formula, space group, system, method, work function [eV]
orthorhombic Ga₄Y(1 0 0) surface, Imma, slab thickness = 6.6 Å, HSE06, 3.84
trigonal Al₂SrH₂(112̄0) surface, P3̄m1, slab thickness = 13.5 Å, LDA, 3.95
tetragonal Y₃PSb₂(1 0 0) surface, I4/mmm, slab thickness = 6.3 Å, r2SCAN, 3.90
rhombohedral Al₄Ir₃(0001) surface, R3̄m, slab thickness = 13.5 Å, mBEEF, 4.69
orthorhombic Zr₃SiN(1 0 0) surface, Cmcm, slab thickness = 6.9 Å, MGGAC, 3.14
ScZrN2, R-3m, "(11-20) surface, 9.6 Å film", WC, 2.02
Sc2PtPd, Fm-3m, "(110) surface, 11.5 Å film", MS-PBEl, 3.49
tetragonal Sn₆InNi₄(0 0 1) surface, I4̄2m, slab thickness = 14.1 Å, PBEsol, 4.51